DFT results

LDA + Landauer transport gives Mn solute at the Σ9 (221)[1-10] STGB in fcc Rh (substituting for Rh, 4.62 solute atoms per nm²) (remark: the same calculation in r2SCAN missed its lab check on pure metals' clean boundaries; what a magnetic solute adds depends strongly on the functional; may not be converged) a RA_↑ of 0.848 fΩ m² and a specific resistance for spin-down electrons of 1.24 fΩ m².
LDA + Landauer transport gives Co at the Σ17 (410)[001] symmetric-tilt GB of fcc Cu (substituting for Cu, 3.79 solute atoms per nm²) (remark: the same calculation in r2SCAN missed its lab check on pure metals' clean boundaries; the functionals differ widely on the added resistance; what a magnetic solute adds depends strongly on the functional; may not be converged) a RA_↑ of 0.316 fΩ m² and a specific resistance for spin-down electrons of 1.46 fΩ m².
PBEsol + Landauer transport gives the C40 VSi2(0001) / 7 O atoms per nm² / C40 VSi2(0001) junction (listed from the bottom up, close-packed rows parallel) (remark: the same calculation in r2SCAN missed its lab check on sharp joins of pure metals; an idealized interface; its magnetic state is unsure; a lower structure may exist) a RA_↑ of 6.55 fΩ m² and a specific resistance for spin-down electrons of 6.11 fΩ m².